First-principles data

ordered WSe0.5Te1.5 (#156), neutral Te_Se center, 24-atom supercell, elemental reference states by DFT (PBE) (remark: doubtful: it includes the strain energy of another functional's geometry) → formation enthalpy 0.7 eV
InGaAlAs3 (#156), neutral Al_As center (next to 3 Al and 1 Ga), 24-atom supercell, elemental reference states by PBE+D4 (remark: doubtful: the cell isn't fully relaxed) → formation enthalpy 2.9 eV
ordered Hf0.5Ti0.5Si2 (#22), neutral V_Si center (10-fold site), 36-atom supercell, elemental reference states by PET-OMAD-S (machine-learned potential) → formation enthalpy 2.4 eV
ordered CdSe0.5Te0.5 (#115), neutral Cd_Te center, 32-atom supercell, elemental reference states by PET-OMAD-S+D3(BJ) (machine-learned potential) → formation enthalpy 2.1 eV
WCr2Si6 (#21), neutral Cr_W center, 36-atom supercell, elemental reference states by r2SCAN meta-GGA (remark: doubtful: it includes the strain energy of another functional's geometry) → formation enthalpy 0.0 eV
ZnCd2Hg3S3Te3 (#8), neutral Ar_i center, 36-atom supercell, elemental reference states by DFT (PBEsol) → formation enthalpy 1.7 eV
cesium aluminum molybdate (#164), neutral V_O center (4-fold site), 36-atom supercell, elemental reference states by r2SCAN meta-GGA (remark: doubtful: it includes the strain energy of another functional's geometry) → formation enthalpy 4.8 eV
beta-tin nitride, neutral V_Sn center, nitrogen-rich, 28 atoms/cell by DFT (PBE) → formation enthalpy 8.5 eV
HfSeTe, neutral V_Se center in a sheet, +2% in-plane biaxial strain, 36-atom supercell, referenced to the pure elements by MACE-MPA-0 (machine-learned potential) → formation enthalpy 3.1 eV
RuNi2AgAl4 (#123), neutral V_Ag center, 32-atom supercell, elemental reference states by DFT-LDA → formation enthalpy -0.1 eV
ZrCuSi2 (P4/nmm), neutral B interstitial, under -1% of biaxial strain in the (001) plane (on the ordered crystal's own axes), 32-atom cell, from the pure elements by DFT (PBE) → formation enthalpy 0.6 eV
TiSnSe4 (P3m1), neutral Se-on-Sn antisite, 24-atom cell, from the pure elements by DFT-LDA (remark: doubtful: it includes the strain energy of another functional's geometry) → formation enthalpy 1.3 eV